Simulation summary

crystal & system & functional & shortest bond from adsorbate Al to surface Ni [Å] & shortest bond from adsorbate Al to surface Al [Å] & Al-C bond length within the adsorbate [Å] & C-H bond length within the adsorbate [Å] \\
\hline
Al(CH$_3$)$_2$* on Al/Ni-terminated NiAl(110) bearing 1.2 pre-adsorbed N,N′-diisopropylacetamidinate (iPr-amd) ligands per nm² & 1.64 nm² cell, iPr-amd: N,N'-diisopropylacetamidinate & rev-vdW-DF2 & 2.53 & 2.90 & 2.00 & 1.10 \\